Calculated properties

a mean-field microkinetic model on rev-vdW-DF2 (worse than guessing on published processes) run on thermal ALD of Rh on the Rh(100) surface from cyclopentadienylrhodium dicarbonyl and HCOOH, doses: 10 Pa for 2 s then 100 Pa for 10 s, with 5 s purges (remark: this model missed its lab check; the precursor already loosens a ligand as it lands; the model has no sink for the precursor's carbon, so any that stays limits growth; saturation is unsure, as dense layers rebuild the surface; no growth of Rh, with solid C favoured; that may be false, as this functional puts deposition too far uphill; the cycles swing, perhaps falsely, and their mean is taken) finished: net Rh loading per cycle at T = 400 °C = 0.067 atoms/nm²